DFT results

[HSE06] CaCu2O4 (space group Pmna), S substituting for O (site 1 of 2), 1 in 16: calculated widest band gap in the vicinity of the Fermi level = 2.369 eV, calculated gap between the highest occupied and lowest unoccupied levels = 2.369 eV